Within rev-vdW-DF2, the reaction SiH2Cl2* → SiH2Cl* + Cl* on Si-terminated NbSi2(10-12) precovered with 16.9 Nb per nm² (1.53 nm² cell) (remark: the layer has a lower arrangement that the search missed; the surface itself rearranges; the layer is metastable; further bonds break past the saddle) is found to have a length of the breaking Cl-Si bond in the transition state of 2.57 Å, a magnitude of the TS imaginary frequency with the slab atoms held fixed of 75 cm-1, a net Bader charge on the adsorbate in the activated complex of -1.32 e and a ZPE correction to the forward barrier of -0.02 eV.
SiHCl3* → SiHCl2* + Cl* on Mo3Si(110), Si-terminated, 3.0 CO nm⁻² precoverage (A = 1.35 nm²) was studied in rev-vdW-DF2 (remark: DFT didn't follow the whole path), where its length of the breaking Cl-Si bond in the transition state equals 2.05 Å, its magnitude of the TS imaginary frequency with the slab atoms held fixed equals 73 cm-1, its net Bader charge on the adsorbate in the activated complex equals -0.05 e and its ZPE correction to the forward barrier equals 0.00 eV.
Within rev-vdW-DF2, the reaction SiH2Cl2* → SiH2Cl* + Cl* on Si-terminated MnP-type RhSi(011) (axes b < a < c) precovered with 4.4 PF3 per nm² (A = 1.58 nm²) is found to have a length of the breaking Cl-Si bond in the transition state of 2.59 Å, a magnitude of the TS imaginary frequency with the slab atoms held fixed of 85 cm-1, a net Bader charge on the adsorbate in the activated complex of -0.27 e and a ZPE correction to the forward barrier of -0.02 eV.